[r²SCAN] Ru2BiO7 in I2_12_12_1, 99Ru Mössbauer parameters: mean IS (vs. metallic Ru) = 0.03 mm/s
[r²SCAN] Ga5PdRu4 in P4/mmm, 99Ru Mössbauer parameters: mean IS (vs. metallic Ru) = -0.60 mm/s
[r²SCAN] Ti4Ru5Zn in P4/mmm, 99Ru Mössbauer spectrum: mean IS (vs. metallic Ru) = -0.08 mm/s
[r²SCAN] Hf2Ru3Sn in P4/mmm, 99Ru Mössbauer spectrum: mean IS (vs. metallic Ru) = -0.35 mm/s
[r²SCAN] Ba20RhRu11O48 in Pm, 99Ru Mössbauer spectrum: mean IS (vs. metallic Ru) = 0.01 mm/s
[r²SCAN] Ru12Sc2Si7 in P-6, 99Ru Mössbauer parameters: mean IS (vs. metallic Ru) = -0.26 mm/s
[r²SCAN] HfRu3Ga2 in P-3m1, 99Ru Mössbauer spectrum: mean IS (vs. metallic Ru) = -0.48 mm/s
[r²SCAN] Hf2TaRu5B2 in P4/mbm, 99Ru Mössbauer spectrum: mean IS (vs. metallic Ru) = -0.14 mm/s
[r²SCAN] Sc5WRu6 in Cmmm, 99Ru Mössbauer spectrum: mean IS (vs. metallic Ru) = -0.08 mm/s
[r²SCAN] Sc2TaRu3 in P4/mmm, 99Ru Mössbauer spectrum: mean IS (vs. metallic Ru) = -0.07 mm/s
[r²SCAN] Al2Ru3Nb in P4/mmm, 99Ru Mössbauer parameters: mean IS (vs. metallic Ru) = -0.27 mm/s
[r²SCAN] Ru3Ta in Pnma, 99Ru Mössbauer parameters: mean IS (vs. metallic Ru) = 0.02 mm/s
[r²SCAN] Ru5WV6 in Cmmm, 99Ru Mössbauer parameters: mean IS (vs. metallic Ru) = 0.08 mm/s
[r²SCAN] RuLa3Ge in Pm, 99Ru Mössbauer parameters: mean IS (vs. metallic Ru) = -0.06 mm/s
[r²SCAN] Ga2Ru3Ta in P4/mmm, 99Ru Mössbauer parameters: mean IS (vs. metallic Ru) = -0.40 mm/s
[r²SCAN] LaYRu in P-62m, 99Ru Mössbauer spectrum: mean IS (vs. metallic Ru) = 0.17 mm/s
[r²SCAN] Ru5VTi4 in P4/mmm, 99Ru Mössbauer parameters: mean IS (vs. metallic Ru) = 0.04 mm/s
[r²SCAN] Ru5Zr4Ca in P4/mmm, 99Ru Mössbauer parameters: mean IS (vs. metallic Ru) = -0.09 mm/s
[r²SCAN] PtRhRu2La6 in R3, 99Ru Mössbauer parameters: mean IS (vs. metallic Ru) = 0.14 mm/s
[r²SCAN] SnRuU in P-62m, 99Ru Mössbauer parameters: mean IS (vs. metallic Ru) = -0.13 mm/s
[r²SCAN] Ru6Bi4O19 in P1, 99Ru Mössbauer parameters: mean IS (vs. metallic Ru) = -0.08 mm/s
[r²SCAN] Ru5Nb2Ge in Pbam, 99Ru Mössbauer parameters: mean IS (vs. metallic Ru) = -0.14 mm/s
[r²SCAN] Ru4Y2Ge3P in P4mm, 99Ru Mössbauer parameters: mean IS (vs. metallic Ru) = -0.45 mm/s
[r²SCAN] Ru2NbSc in Pmma, 99Ru Mössbauer parameters: mean IS (vs. metallic Ru) = -0.03 mm/s
[r²SCAN] Ru3Ti5 in P4/mmm, 99Ru Mössbauer parameters: mean IS (vs. metallic Ru) = 0.05 mm/s
[r²SCAN] Ru3Ca8N8 in C2/m, 99Ru Mössbauer parameters: mean IS (vs. metallic Ru) = 0.36 mm/s
[r²SCAN] Ru3Er2Ge5 in Ibam, 99Ru Mössbauer parameters: mean IS (vs. metallic Ru) = -0.44 mm/s
[r²SCAN] Ru2SbTe3 in Pm, 99Ru Mössbauer parameters: mean IS (vs. metallic Ru) = -0.53 mm/s
[r²SCAN] Ru6V5Ti in Immm, 99Ru Mössbauer parameters: mean IS (vs. metallic Ru) = 0.06 mm/s
[r²SCAN] VRu3Ir in P21/m, 99Ru Mössbauer spectrum: mean IS (vs. metallic Ru) = 0.00 mm/s
[r²SCAN] Ru2ThP2 in Pnma, 99Ru Mössbauer parameters: mean IS (vs. metallic Ru) = -0.42 mm/s
[r²SCAN] Ru3NiAs4 in Pm, 99Ru Mössbauer parameters: mean IS (vs. metallic Ru) = -0.56 mm/s